Calculated properties

Task: estimate the DFT (PBEsol) result for GdNi5 [P6/mmm] (+1.5% uniaxial strain along [11-20]).
Answer: average lateral strain -0.441 %

Q: What does DFT (PBEsol) give for tetragonal Ba3In2O6 [I4/mmm] (uniaxial [001] strain of +2.4%)?
A: The average lateral strain is -0.549 %.

Q: What does DFT (PBEsol) give for rhombohedral CdSnP2 [R3m] (uniaxial [1-100] strain of -0.8%)?
A: The average lateral strain is 0.299 %.

Task: estimate the DFT (PBEsol) result for rhombohedral RbBe2BO3F2 [R32] (uniaxial [0001] strain of -1%).
Answer: average lateral strain 0.076 %

Task: estimate the rVV10 result for hexagonal ordered W0.25Mo0.75Te2 [P-6m2] (uniaxial [1-100] strain of +2%).
Answer: average lateral strain -0.449 %

Task: estimate the DFT (PBE) result for rhombohedral BaZrS2 [R-3m] (uniaxial [1-100] strain of +1.5%).
Answer: average lateral strain -0.494 %

Task: estimate the DFT (r2SCAN) result for rhombohedral YIn2AlO6 [R3] (uniaxial [0001] strain of +1.6%).
Answer: average lateral strain -0.386 %

Task: estimate the DFT (PBEsol) result for cubic spinel CuRh2O4 (uniaxial [110] strain of -0.75%) (remark: doubtful).
Answer: average lateral strain 0.296 %

Task: estimate the DFT (PBEsol) result for tetragonal Sr2RuFeO6 [P4/mmm] (uniaxial [110] strain of +1.5%).
Answer: average lateral strain -0.409 %

Task: estimate the DFT (PBE) result for tetragonal HfNbO4 [P-4m2] (uniaxial [110] strain of -1.2%).
Answer: average lateral strain 0.345 %

Task: estimate the DFT (PBEsol) result for hexagonal Ta2InSnS4 [P-6m2] (uniaxial [0001] strain of +1.5%).
Answer: average lateral strain -0.135 %

Q: What does DFT (PBE) give for Si2CGe [R3m] (+1.5% uniaxial strain along [0001])?
A: The average lateral strain is -0.809 %.

Task: estimate the DFT (PBE) result for Ruddlesden-Popper Ba2ZrO4 (uniaxial [110] strain of +3%).
Answer: average lateral strain -0.774 %

Q: What does DFT (PBE) give for rhombohedral KLi6BiO6 [R-3m] (uniaxial [1-100] strain of +0.5%)?
A: The average lateral strain is -0.144 %.

Task: estimate the DFT (r2SCAN) result for tetragonal NbO2 [I4_1/amd] (uniaxial [110] strain of +0.5%).
Answer: average lateral strain -0.180 %

Q: What does DFT (PBE) give for tetragonal Ta2NbCo9 [P4/mmm] (uniaxial [110] strain of +1.5%)?
A: The average lateral strain is -0.368 %.

Q: What does DFT (PBE) give for MgSiO3 [R3c] (+1.5% uniaxial strain along [0001])?
A: The average lateral strain is -0.236 %.

Task: estimate the DFT (PBEsol) result for MgSiNSb [P3m1] (+1% uniaxial strain along [0001]).
Answer: average lateral strain -0.140 %

Task: estimate the DFT (PBE) result for tetragonal InBN2 [P-4m2] (uniaxial [110] strain of +0.5%).
Answer: average lateral strain -0.154 %

Q: What does DFT (PBEsol) give for rhombohedral ordered Ta0.6Nb0.4C [R-3m] (uniaxial [11-20] strain of -1%)?
A: The average lateral strain is 0.235 %.

Task: estimate the PBE+D3(BJ) result for hexagonal WVS4 [P-6m2] (uniaxial [1-100] strain of +0.5%).
Answer: average lateral strain -0.081 %

Q: What does DFT (PBE) give for rhombohedral ordered In0.5Ga0.5AlO3 [R3] (uniaxial [0001] strain of +0.8%)?
A: The average lateral strain is -0.157 %.

Task: estimate the DFT (PBEsol) result for tetragonal ordered Hf0.75Zr0.25O2 [I-42m] (uniaxial [001] strain of -1%).
Answer: average lateral strain 0.114 %

Q: What does PBE+D3(BJ) give for ZrSiTe [P4/nmm] (-3% uniaxial strain along [110])?
A: The average lateral strain is 1.027 %.